Zr3CO4 in P2_1/m was studied in r²SCAN+rVV10, where its E_f equals -3.06 eV atom⁻¹.

Ca2RuTcO6 in P2_1/c was studied in HSE, where its computed minimum direct energy gap equals 1.46 eV.

Co13Pt3 in R3m was studied in r²SCAN, where its elastic shear modulus equals 94 GPa and its E equals 247 GPa.

Within GW (G0W0@r²SCAN), boron nitride in Pbam is found to have a computed bandgap energy of 7.40 eV. When BN (hexagonal (α-BN), P63/mmc) is measured, the band gap is 6.0 eV (approximate).

Within HSE, cuprous chromite in R-3m is found to have a computed bandgap energy of 3.29 eV. In experiments on it, the band gap is 3.2 eV.

YGaO2 in P2_1/m was studied in r²SCAN, where its density ρ equals 5.50 g/cm^3, its formation energy with respect to competing phases equals 65 meV/atom, its energy of cohesion equals 5.97 eV atom⁻¹ and its density of states at the Fermi level equals 0.06 per eV per atom.

TiV5O8 in Cm was studied in r²SCAN+U (remark: the magnetic order is undecided), where its net magnetization equals 0.07 Bohr magnetons per atom.

Within r²SCAN+rVV10, MoAu3P2 in Pccm is found to have a V/N of 18.0 Å³/atom.

BZO in I4/mcm was studied in r²SCAN, where its density ρ equals 6.18 g/cm^3, its formation energy with respect to competing phases equals -52 meV/atom and its energy of cohesion equals 6.85 eV atom⁻¹. In experiments on BaZrO3 (cubic, Pm-3m), the density is 6.26 g/cm³ (theoretical density).

TaV2In in Cmmm was studied in r²SCAN, where its V/N equals 16.9 Å³/atom.

Within r²SCAN+rVV10, manganese(II) selenide in P6_3mc is found to have a net magnetization of 0.00 Bohr magnetons per atom.

Within r²SCAN+rVV10, SnMo2O5 in P21/c is found to have an E_f of -1.96 eV atom⁻¹.

Within the RPA on formation and cohesion (on r²SCAN's orbitals), Sc2BiTe in P-6m2 is found to have a RPA cohesive energy of 4.22 eV atom⁻¹ and a RPA energy of formation ΔEf of -1.07 eV atom⁻¹.

BaMnRuH6 in P6_3mc was studied in r²SCAN, where its maximal altermagnetic spin-splitting energy equals 0.04 eV, its average altermagnetic spin splitting equals 0.004 eV and its energy of the lowest non-altermagnetic order relative to the lowest altermagnetic order equals 1.7 meV per magnetic atom.

KLiHgGe in P2_1/m was studied in r²SCAN, where its E_f equals -0.21 eV atom⁻¹.

Within r²SCAN, CsNa2YBi2 in Pmc2_1 is found to have a V/N of 38.6 Å³/atom.

NaCr3O8 in P2_1/c was studied in r²SCAN+U, where its density ρ equals 3.24 g/cm^3.

BeB2N2 in Pnnm was studied in r²SCAN, where its computed minimum direct energy gap equals 0.88 eV.

Within r²SCAN+U, Na2CoO3 in Cmc2_1 is found to have a net magnetization of 0.00 Bohr magnetons per atom.

SrMg5Ge3 in Pnma was studied in r²SCAN, where its density ρ equals 3.58 g/cm^3, its formation energy with respect to competing phases equals 21 meV/atom, its energy of cohesion equals 2.87 eV atom⁻¹ and its density of states at the Fermi level equals 0.11 per eV per atom.

A (10-1) slab of NaTcO(AsO4) in C2/c was studied in r²SCAN (remark: may be polar), where its surface formation energy equals 0.73 J/m^2.

Sn2(PO4)F in P-1 was studied in r²SCAN+rVV10, where its density ρ equals 4.61 g/cm^3, its formation energy with respect to competing phases equals 17 meV/atom and its energy of cohesion equals 4.94 eV atom⁻¹.

Within r²SCAN, SrB2TeO6 in P2_1/c (without spin polarization) is found to have a computed bandgap energy of 4.05 eV.

Within r²SCAN, Ba2V3MoAs4 in P4/nmm is found to have a net magnetization of 0.00 Bohr magnetons per atom.